First-principles data

Compound & System & Method & Remark & net Bader charge of the tungsten atom under attack [e] & QTAIM charge of the leaving O atom [e] \\
\hline
non-crystalline WO3 & reaction W-O + HF → W-F + H-O of one molecule with one W-O bond, at one 1.69 Å bond picked as typical, with the attacked W bonded to 6 O, and the leaving O to 1 W, before the molecule comes & r2SCAN+rVV10 & a learned potential made the glass; its cells are open ones, with large voids & 2.97 & -0.80 \\